Simulation summary

Formula, Symmetry, Method, Remark, Result
MoO₉Te₂, "P-3m1, trigonal", DFT-PBEsol, doubtful, direction-averaged hole mass m_h (harmonic mean) 1.252 mₑ
magnesium germanium nitride (MgGeN₂), "P3m1, trigonal", DFT-PBE, doubtful: the gap is so narrow that the bands may be inverted, direction-averaged hole mass m_h (harmonic mean) 0.391 mₑ
ordered MgSn₀.₅Si₀.₅N₂, "P2₁, monoclinic", r2SCAN+D3(BJ)-ATM, doubtful, direction-averaged hole mass m_h (harmonic mean) 1.856 mₑ
O₈SiTiZr₂, "C2/m, monoclinic", DFT-PBEsol, -, direction-averaged hole mass m_h (harmonic mean) 2.039 mₑ
Cd2ZnTe3, Pm, DFT-r2SCAN, -, direction-averaged hole mass m_h (harmonic mean) 0.241 mₑ
ordered Sn₃Mg₀.₅Zn₀.₅O₄, "P1, triclinic", DFT-PBEsol, -, "direction-averaged hole mass m_h (harmonic mean) 1.047 mₑ; energy of mixing ΔE_mix (reference states: Sn₃ZnO₄ and Sn₃MgO₄, both in space group P-1) -0.559 meV/atom"
Ga2AlInO6, Cm, PBE+D3, doubtful, direction-averaged hole mass m_h (harmonic mean) 3.903 mₑ
cubic caesium tin chloride, "Pm-3m, cubic", DFT-PBEsol, -, direction-averaged hole mass m_h (harmonic mean) 0.065 mₑ
tuite (Ca₃O₈P₂), -, DFT-PBE, -, direction-averaged hole mass m_h (harmonic mean) 2.123 mₑ
Pb₆S₃SeTe₂, "C2/m, monoclinic", DFT (LDA), doubtful, direction-averaged hole mass m_h (harmonic mean) 0.103 mₑ
Ag2ZnSnO4, C2/m, DFT-PBE, doubtful: the gap is so narrow that the bands may be inverted, direction-averaged hole mass m_h (harmonic mean) 1.043 mₑ
Al₂BGa₃P₆, "Cm, monoclinic", DFT-PBE, -, "direction-averaged hole mass m_h (harmonic mean) 0.277 mₑ; isotropic shear modulus μ (Hill approximation) 57.36 GPa; Young's modulus (Voigt–Reuss–Hill average) 141.3 GPa; highest Γ-point phonon frequency of the simulation cell 592.8 cm-1; energy of mixing ΔE_mix (reference states: GaBP₂ and GaAlP₂, both in space group R3m) -5.271 meV/atom"
CrNa₄O₈S, "Amm2, orthorhombic", DFT-PBEsol, -, "direction-averaged hole mass m_h (harmonic mean) 3.889 mₑ; highest Γ-point phonon frequency of the simulation cell 1100 cm-1; energy of mixing ΔE_mix (reference states: Na₂CrO₄ and Na₂SO₄, both in space group Cmcm) 2.633 meV/atom"
chalcopyrite cadmium germanium diphosphide, "I-42d, tetragonal", vdW-DF-cx, -, direction-averaged hole mass m_h (harmonic mean) 0.124 mₑ
ordered AlAs₀.₂₅Sb₀.₇₅, "R3m, rhombohedral", PBE+D3(BJ), -, direction-averaged hole mass m_h (harmonic mean) 0.185 mₑ
Si3CO8, C2, DFT-r2SCAN, -, "direction-averaged hole mass m_h (harmonic mean) 2.201 mₑ; highest Γ-point phonon frequency of the simulation cell 1196 cm-1; energy of mixing ΔE_mix (reference states: SiO₂ and CO₂, both in space group P41212) 34.14 meV/atom"
ordered MgAl₀.₇₅In₀.₂₅PO₅, "P1, triclinic", DFT-PBEsol, doubtful: the cell isn't fully relaxed, direction-averaged hole mass m_h (harmonic mean) 4.591 mₑ
CaO₆PbSrTi, "I-4, tetragonal", LDA+U, doubtful, direction-averaged hole mass m_h (harmonic mean) 3.661 mₑ
F₃H₆La₂Y, "R-3m, rhombohedral", revPBE, doubtful, direction-averaged hole mass m_h (harmonic mean) 0.243 mₑ
SbScSeTe₂, "R3m, rhombohedral", PBE+D3(BJ), -, direction-averaged hole mass m_h (harmonic mean) 0.490 mₑ
Cd3Zn2S3TeSe, P1, DFT-PBEsol, doubtful, direction-averaged hole mass m_h (harmonic mean) 0.234 mₑ
AlGaInP₃, "Imm2, orthorhombic", DFT-r2SCAN, -, direction-averaged hole mass m_h (harmonic mean) 0.255 mₑ
alpha-quartz-type gallium(III) arsenate, -, DFT (LDA), doubtful, direction-averaged hole mass m_h (harmonic mean) 3.402 mₑ
GeMgO₅Sn, "Amm2, orthorhombic", DFT-PBE, doubtful, direction-averaged hole mass m_h (harmonic mean) 3.128 mₑ